a-SiO2 with 4.1 OH/nm², etch step (*O)2Si(OH)2 + HF(g) → (*O)2SiF(OH) + H2O(g) (HF replacing OH), Si site, starting Si-O bonds (Å): 1.60, 1.63, 1.64, 1.64, cell 1.45 nm² by transition-state theory on HSE06-D3(BJ)//r2SCAN+rVV10 (remark: r2SCAN+rVV10 missed its lab check on barriers; one patch of a glass that a learned potential made; one site of one small amorphous model; the surface is metastable, as it has a lower form) → log10 k_ads→TS (s⁻¹) at 25 °C, adsorbed state as reactant -5.9, log10 k_ads→TS (s⁻¹) at 250 °C, adsorbed state as reactant 1.8, log10 k_ads→TS (s⁻¹) at 600 °C, adsorbed state as reactant 5.9
β-Si3N4(10-10) with NH2 and NH coverages of 4.5 and 4.5 nm⁻², etch step (*N)3SiF + HCl(g) → (*N)2SiClF + *NH (HCl breaking the Si-N back bond), 1.32 nm² supercell by transition-state theory on RPBE//r2SCAN+rVV10 (remark: r2SCAN+rVV10 missed its lab check on barriers; a higher saddle may lie on the way; a proton is already shared or passed in the adsorbed state) → log10 of the elementary-step rate constant in s⁻¹ from the adsorbed state at T = 25 °C -22.4, log10 of the elementary-step rate constant in s⁻¹ from the adsorbed state at T = 250 °C -7.4, log10 of the elementary-step rate constant in s⁻¹ from the adsorbed state at T = 600 °C 0.6
Si(001)-(2×1), bare except at the reaction site, reaction AsH* → As* + H* (decomposition of an adsorbed fragment; the group's H moves to a surface Si atom that is two bonds from its site) bridging the two atoms of one dimer (Si and Si), surface cell area 2.36 nm² by transition-state theory on r2SCAN+rVV10 (remark: this method missed its lab check on barriers; a spin crossing wasn't calculated; the path was followed in a higher electronic state) → log10(k/s⁻¹) at 400 °C 8.3, log10(k/s⁻¹) at 600 °C 9.3, log10(k/s⁻¹) at 800 °C 10.0, log10(k/s⁻¹) at 1000 °C 10.4
amorphous-phase HfOF2, ligand transfer F* + Sn(acac)2 → acac* + SnF(acac), which hands acac to a top Hf atom (originally bonded to 6 F), surface unit cell of 1.39 nm² by transition-state theory on r2SCAN+rVV10 (remark: this method missed its lab check on barriers; a lower path may exist; one site of one small amorphous model; the products lie above the transition state) → log10 k_ads→TS (s⁻¹) at 150 °C, adsorbed state as reactant 10.3, log10 k_ads→TS (s⁻¹) at 250 °C, adsorbed state as reactant 10.7, log10 k_ads→TS (s⁻¹) at 350 °C, adsorbed state as reactant 11.0